formula & symmetry & system & functional & remark & result \\
\hline
orthorhombic Sn2Si2CGe3 & Cmm2, no. 35 & +4.5% shear strain between [001] and [010] & hybrid DFT (HSE06) & - & calculated band gap 0.00 eV \\
monoclinic Sr2MnWO6 & P21/c, no. 14 & +2.4% biaxial strain in the (100) plane, other dimensions held & hybrid DFT (HSE06) & not the ground state & mean distance to the nearest neighbour 2.080 Å; shortest distance from W to its first shell of neighbours 1.925 Å; longest distance from W to its first shell of neighbours 1.931 Å \\
orthorhombic CN & Pnnm, no. 58 & - & DFT (PBEsol) & - & volume 6.1 Å³ per atom \\
rhombohedral ZrNb2MoGe4 & R-3m, no. 166 & - & WC & - & density of states within about 0.2 eV of the Fermi level 0.913 states/eV per atom \\
cubic RhCo7 & Fm-3m, no. 225 & +4.5% biaxial strain in the (001) plane, other dimensions held & SOGGA & - & magnetic moment 1.61 μB per atom \\
C8H9IN2O3 & P-1 & - & rVV10 & - & formation energy -0.39 eV per atom \\
triclinic C8H16N2O8S2 & P-1, no. 2 & at 4 GPa & HSE06+D3(BJ) & - & calculated smallest direct gap 4.452 eV \\
rhombohedral Eu3SnZnTe5 & R3m, no. 160 & -1.5% biaxial strain in the (0001) plane & DFT (PBEsol) & doubtful: the average over energy may be far from the value at the Fermi level itself, and can even change the other way & density of states within about 0.2 eV of the Fermi level 1.265 states/eV per atom; spin polarisation near the Fermi level 92.19 % \\